Calculated properties

At the PBEsol on rescaled r2SCAN geometries level, an unsupported Ø 1.86 nm nanowire with [2$\bar{1}$$\bar{1}$0] axial orientation, made of hexagonal WC (P$\bar{6}$m2) (76-atom W$_{38}$C$_{38}$ repeat unit) (remark: this method missed its lab check on elements' work functions) shows a work function of 4.85 eV.
According to TASK on r2SCAN geometries, Sc-doped ZnO (P63mc, 1.39% of Zn sites substituted, 5.9×10²⁰ cm⁻³) (periodic charge-neutral doping, pristine r2SCAN lattice constants, SOC not included) (remark: not checked against measurements) has a number of conduction electrons per impurity atom of 1.
According to HISS, Ti on La's site in hexagonal La2O3 (P-3m1) (net spin 1 μB at charge 0 and 0 μB at charge -1, in a metastable form at charge -1) (remark: a lower electronic state was found) has a mass-weighted atomic displacement between the relaxed 0 and -1 charge states of 2.83 amu^½ Å and a maximum ionic displacement between the 0 and -1 charge states of 0.15 Å.
According to r2SCAN meta-GGA, substitutional Ga on the N site in cubic WN (Pm$\bar{3}$m) (remark: not checked against measurements) has a solution energy of Ga relative to bulk Ga and N$_2$ of 3.59 eV.
According to ωB97X-D3(BJ), the reactant complex (RC) of the protolysis Ta(OH)$_2$Br$_3$(g) + H$_2$O(g) → Ta(OH)$_3$Br$_2$(g) + HBr(g) (2S+1 = 1) has a hydrogen–bromine distance for the bond that the reaction forms of 2.74 Å and a H–Br Mayer BO (bond made in the reaction) of 0.00.
According to r2SCAN+rVV10, monoclinic Hf$_{0.75}$Zr$_{0.25}$O$_2$, space group P21/c, with Si substituted on 3.12% of the cation sublattice (fully relaxed, single Hf$_{23}$Zr$_8$SiO$_{64}$ SQS) (remark: not checked against measurements) has a shortest axis of the pseudocubic unit cell of 5.096 Å, an intermediate pseudocubic lattice parameter of 5.156 Å and a maximum pseudocubic lattice parameter of 5.304 Å.
According to r2SCAN meta-GGA, a silicon dangling bond bonded to three N with P substituted for the silicon atom, near the interface of Si$_3$N$_4$ on the polar faces of Al$_{0.25}$Ga$_{0.75}$N (5.1 Å inside the a-Si$_3$N$_4$ layer, measured from interface 2 with the N-face (000$\bar{1}$) of Al$_{0.25}$Ga$_{0.75}$N) (remark: one site in one model; not checked against measurements) has a passivation reaction energy (negative if exothermic) exchanging atoms with black P and Si (Fermi level at mid-gap of Al0.25Ga0.75N) of -0.05 eV.
At the PBE0-D3(BJ)//ωB97X-D3(BJ) level, the gas-phase ion-pair formation e⁻ + Si(OMe)3(dmae) → Si(OMe)2(dmae)⁺ + OCH3⁻ + e⁻ (dmae: 2-dimethylaminoethoxo) (remark: not checked against measurements) shows a 0 K thermochemical limit for the reaction of 7.40 eV.
According to G0W0@ωB97X-D3(BJ)//ωB97X-D3(BJ), gaseous Ru(EtCp)(CO)2 (name: dicarbonyl(ethylcyclopentadienyl)ruthenium) (remark: not checked against measurements) has a BE of occupied level 31 (levels counted from the highest, degeneracies grouped) of 33.9 eV.
According to ωB97X-D3(BJ), the transition state of the gas-phase ligand exchange W((CH3)3CN)2(N(CH3)2)2 + Si2H6 → WH((CH3)3CN)2(N(CH3)2) + CH3N(CH3)SiH2SiH3 (singlet reaction channel) has an interatomic distance R(Si-N) of the incipient bond of 1.97 Å and a Si–N Mayer bond order (forming bond) of 0.60.
At the BEEF-vdW on rev-vdW-DF2 geometries level, an ordered monolayer of the phosphonic acid C6H6F9O3P (R-PO(OH)2 → RPO3H* + H*, R = 1H,1H,2H,2H-perfluorohexyl, H* on a surface anion) on bare anatase TiO2(101) (3.45 molecules per nm², 2 per cell) (remark: this kind of calculation missed its lab check; such changes were mostly too negative) shows a vacuum level shift ΔE$_{vac}$ on coating, excluding band bending of 0.54 eV.
According to DD-r2SCAN, the Ge-H pair ($\mathrm{Ge_{Si}}$–$\mathrm{H_{i}}$) in α-quartz SiO$_2$ (P3$_2$21) (ground-state structure at each charge state q) (remark: not checked against measurements) has a defect relaxation volume in charge state -1 at E$_F$ = E$_{VBM}$ of 38.0 Å^3, a ΔV$_{rel}$ (q = -1, E$_F$ = E$_C$) of 17.4 Å^3, a ∂E^f/∂ε$_{biax}$, (001) plane, tensile ε > 0, q = -1, E$_F$ = VBM of -184 meV/%, a rate of change of the formation energy with uniaxial-stress tensile strain along [100], q = -1, Fermi energy at the valence band edge, lowest value over orientations of -105 meV/% and a strain coefficient of the formation energy (tension positive) for uniaxial loading along [100] with free lateral relaxation, most positive over orientations, charge -1, Fermi level at E$_V$ of -36 meV/%.
At the rev-vdW-DF2 level, the reaction Ru(MeCp)2* → Ru(cyclo[C(CH2)CHCHCHCH])(MeCp)* + H* on Ru(0001) precovered with 1.3 (MeCp) per nm² (1.59 nm² cell) (remark: this method missed its lab check on clean surfaces' barriers; any barrier to entering the layer is left out) shows an energy of the activated complex relative to the reactant in the gas phase of -0.36 eV.
According to r2SCAN ΔSCF on r2SCAN+rVV10 geometries, a Ga atom (in C2H6Ga; bonded to 2 C, and to 2 Cl of the surface) of reacted GaMe3 (split into C2H6ClGa (with Cl from the slab, on Cl) and CH3 (on Ge)) on Cl:Si$_{0.5}$Ge$_{0.5}$(100)-(2×1) with both atoms of every dimer singly Cl-terminated (0.82 nm⁻² coverage) (remark: not checked against measurements; one random arrangement of the alloy; other products may be lower) has a Ga 2p3/2 core-level shift (CLS) from gallium coordinated to 3 C in an isolated GaMe3 molecule of -0.15 eV, an initial-state Ga 2p3/2 binding energy shift vs. Ga bonded to 3 C in gas-phase GaMe3 of 1.46 eV and a ΔBE_FS of Ga 2p3/2 relative to Ga bonded to 3 C in gaseous TMGa of -1.61 eV.
At the r2SCAN meta-GGA level, Mg at the Σ9 symmetric tilt grain boundary with [1$\bar{1}$0] tilt axis and (221) habit plane in fcc Ir (solute on the Ir site 1.7 Å away from the interface plane, boundary area of 0.89 nm² per solute atom) (remark: this method missed its lab check) shows an E$_{seg}$ relative to a substitutional site in bulk Ir (negative if bound) of -0.04 eV.
At the rev-vdW-DF2 level, SiH3SiH2 adsorbed on Ni/Si-terminated NiSi(010) (axes b < a < c) (remark: this method missed its lab check) shows a formation energy ΔE$_f$ with respect to gaseous SiH$_4$ and H$_2$ of -1.61 eV.
According to LAK on r2SCAN geometries, SiC (polytype 3C, space group F-43m, dopant O, Si-site dopant occupancy 3.12%, concentration 1.5×10²¹ cm⁻³) (periodic doping, neutral dopants in a C$_{2v}$ configuration, cell held at the pristine r2SCAN size and shape, no spin-orbit interaction) (remark: not checked against measurements; other states lie between the host-like edges) has a calculated doping-induced band gap change between the host-like band edges of 0.177 eV.
According to r2SCAN ΔSCF on r2SCAN+rVV10 geometries, an N atom (in C8H24N4Zr; bonded to 2 C and Zr, and to Si of the surface; one of 2 alike) of reacted Zr(NMe2)4 (split into C4H12F2N2Zr (with F2 from the slab, with no bond to the surface) and 2 × C2H6N (on Si)) on F/Si(100)-(2×1) (1 ML, one F per dimer atom) (0.85 nm⁻² coverage) (remark: its lab check passed, but had no case like this; other products may be lower) has a N 1s BE (vs. E$_{vac}$ of the adsorbate-free surface, one-point calibration to experiment) of 404.45 eV.
According to r2SCAN meta-GGA, Se_P substitutional defect at a 30° Shockley partial with P core in cubic InP (F$\bar{4}$3m) (Burgers vector 1/6⟨112⟩, line along ⟨110⟩, glide plane (111), core structure: glide set, with its core atoms paired along the line, one defect per 16.7 Å of line) (remark: this method missed its lab check in Si; includes the potential of a charged line, which depends on the cell) has a defect–dislocation binding energy at E$_F$ = E$_V$ + 0.49 eV, positive for attraction of 0.03 eV and a defect–dislocation binding energy at E$_F$ = E$_V$ + 0.99 eV, positive for attraction of 1.03 eV.
According to PBEsol ΔSCF on r2SCAN geometries, the Mg-O pair ($\mathrm{Mg_{B}}$–$\mathrm{O_{N}}$) in h-BN (P6$_3$/mmc) (at the measured lattice, charge 0, atom: O with 2 B at 1.41 Å and 1 Mg at 1.92 Å, part of the defect) (remark: such values missed their lab check) has an O 1s BE shift referenced to the oxygen-on-nitrogen defect with charge +1 of -2.86 eV.
At the rev-vdW-DF2 level, RhCl(CO)$_2$ on Al/Rh-terminated RhAl(110) with 15.8 preadsorbed Al atoms/nm² (periodic surface cell of 1.01 square nanometres) (remark: the surface itself rearranges; a bond is so stretched that an adsorbate may be little more than its pieces; an adsorbed state may be short-lived; it may split as it lands) shows a total net Bader charge summed over the adsorbate atoms of -2.34 e, a ΔWF on adsorption of 0.83 eV and a highest adsorbate normal-mode frequency (harmonic approximation) of 1992 cm^-1.
At the HISS level, N replacing O near the interface of an amorphous Al$_2$O$_3$ layer on amorphous InGaZnO$_4$ (1.4 Å from interface 2 in a-Al$_2$O$_3$, coordinated by 3 Al) (remark: one site in one model; includes a wider rearrangement of the stack; not converged with the cell's size; an unsure charge correction; the same calculation in HSE06 missed its lab check) shows an effective correlation energy U for defect charge q = +4 of 1.98 eV and an effective correlation energy U for defect charge q = +3 of -1.43 eV.
At the r2SCAN meta-GGA level, diffusion of O along the Σ3 (111) symmetric tilt grain boundary with a [1$\bar{1}$0] tilt axis in bcc W (remark: this method missed its lab check) shows an energy of substitutional O relative to the lowest-energy O configuration there of 1.44 eV and a relative stability of the O interstitial (energy above the lowest-energy O state there) of 0.00 eV.
At the LAK on r2SCAN geometries level, Ge-doped InN (P63mc, 1.39% of In sites substituted, 4.5×10²⁰ cm⁻³) (periodic charge-neutral doping, pristine r2SCAN lattice constants, SOC not included) (remark: not checked against measurements) shows an E$_F$ relative to the CB edge (undoped host, equal number of excess electrons, jellium countercharge) of 1.181 eV.
At the RPBE//rev-vdW-DF2 level, the bond scission step Al(CH$_3$)$_2$Cl* → Al(CH$_3$)$_2$* + Cl* on the Al/Co-terminated (110) facet of CoAl decorated with Al adatoms at 14.3 nm⁻² (periodic surface cell of 0.91 square nanometres) (remark: an adsorbed state may be short-lived; further bonds break past the saddle) shows a reverse activation barrier from the separately adsorbed products of 0.13 eV.
At the ωB97X-D3(BJ) level, the gas-phase ligand exchange ZnCl2 + SiH2I2 → ZnClI + SiH2ClI shows a ΔS$_r$(T = 298 K, P = 1 bar) of 11.0 J/(mol K) and a zero-point energy correction to the reaction enthalpy of 0.9 kJ/mol.
According to PBE0-D3(BJ) on r2SCAN+rVV10 geometries, the reaction Ta-N + H2S → Ta-SH + H-N of one molecule with one Ta-N bond in vitreous Ta$_3$N$_5$ (attack at the Ta of one TaN5 unit, on a typical 2.09 Å bond whose leaving N is shared by 4 Ta at 97°, 99° and 148° to it) (remark: not checked against measurements; a learned potential made the glass; other bonds change too; the search is unsure in glasses with a metal) has an insertion energy of the intact molecule from the gas phase to a site beside the bond in the empty glass of 1.15 eV.
At the r2SCAN meta-GGA level, substitutional Sb on the Hf site in HfZrO$_4$ (Pc) (M$_{tot}$ = 0 μ_B at q = -3, M$_{tot}$ = 1 μ_B at q = -4, metastable state at q = -4) (remark: one charge is never the lowest (negative U); the same atoms are lower as another defect; one charge would lose its carrier to a band; such values missed their lab check) shows a relaxation energy in charge state -3, from the equilibrium geometry of charge state -4 of 1.43 eV, a Huang–Rhys factor S for relaxation in charge state -3 from the geometry of charge state -4 of 49, an effective phonon energy at charge -3, -3/-4 configuration coordinate of 25 meV and an effective phonon energy at charge -4, -3/-4 configuration coordinate of 24 meV.
At the transition-state theory on r2SCAN+rVV10 level, the ligand transfer F* + HCOOH → HCOO* + HF, which hands HCOO to a top La atom (originally bonded to 9 F) on (0001) facet of LaF$_3$ (in-plane supercell area: 1.33 nm2) (remark: this method missed its lab check on barriers; a lower path may exist; the products lie above the transition state; the saddle may be that of another motion) shows a log10 of the reaction rate per free site (s⁻¹) from the gas at 1 Torr and 350 °C of 4.8, a log10 of the rate coefficient in s⁻¹ for crossing the activation barrier from the adsorbed state, 150 °C of 6.8, a log10 of the rate coefficient in s⁻¹ for crossing the activation barrier from the adsorbed state, 250 °C of 7.8 and a log10 of the rate coefficient in s⁻¹ for crossing the activation barrier from the adsorbed state, 350 °C of 8.5.
According to HISS, substitutional Cu on the Si site in orthorhombic Si$_2$N$_2$O (Cmc2$_1$) (overall spin moment 4 μB when the defect charge is +1, 3 μB when it is 0) (remark: such values missed their lab check) has a free-to-bound emission linewidth at 0 K (electron capture in charge state +1) of 0.63 eV.
According to rev-vdW-DF2 with spin-orbit coupling, 4 layers of GaSe stacked AbbA BccB CbbC BccB (anion sites in capitals) (stacking sequence read from the bottom up, capital letters denote anions) (remark: not checked against measurements) has a valence band edge vs. the vacuum level above the top surface (at 0.11 of the way along Γ→K) of -5.427 eV, a layer-projected weight of the valence band maximum (VBM) on layer 1 from the bottom of 15 %, a layer-projected weight of the valence band maximum (VBM) on layer 2 from the bottom of 36 %, a layer-projected weight of the valence band maximum (VBM) on layer 3 from the bottom of 34 %, a layer-projected weight of the valence band maximum (VBM) on layer 4 from the bottom of 15 % and a conduction band edge at Γ with respect to the vacuum level above the slab of -4.403 eV.
According to r2SCAN meta-GGA, the Hf-vacancy pair ($\mathrm{Hf_{Al}}$–$\mathrm{Vac_{Al}}$) in rhombohedral LaAlO$_3$ (R$\bar{3}$c) (net charge -2 e) (remark: such values missed their lab check) has an initial-state chemical shift of the oxygen 1s binding energy for one atom 4.0 Å from the centre of the defect, referenced to the perfect lattice of -0.87 eV.